1. hexagonal Mn3Ge, (11-20)-plane biaxial strain: +1.2%: DFT (PBEsol) net magnetic moment 1.12 μB/atom; vs experiment: unstrained Mn3Ge (D0_22, I4/mmm): saturation moment per atom = 0.23 μB (298 K, composition Mn3.4Ge)